First-principles data

C4H4B2N20 in P-1 / r2SCAN+rVV10 / electrons per atom (filled shells, C 2p) 2.5 / band centre from the valence band top (filled shells, C 2p) -5.65 eV / electrons per atom (filled shells, H 1s) 0.6 / band centre from the valence band top (filled shells, H 1s) -6.40 eV / electrons per atom (filled shells, B 2p) 1.6 / band centre from the valence band top (filled shells, B 2p) -7.59 eV
monoclinic C2H8Cl2CuN4 in C2/c, monoclinic / r2SCAN+rVV10 / elastic constant (C44) 6.9 GPa / elastic constant (C55) 6.3 GPa / elastic constant (C66) 9.2 GPa / elastic constant (C15) -4.0 GPa / elastic constant (C25) -3.3 GPa / elastic constant (C35) 1.9 GPa
HoAgS2 in P41212 / DFT-r2SCAN / hole mass (in the ab plane) 0.89 m_e / hole mass (along c) 6.0 m_e
Ruddlesden–Popper SrDy2Al2O7 / DFT-r2SCAN / mean Bader basin volume (Sr) 14.6 Å³ / mean Bader basin volume (Dy) 13.1 Å³ / mean Bader basin volume (Al) 3.1 Å³ / mean Bader basin volume (O) 12.2 Å³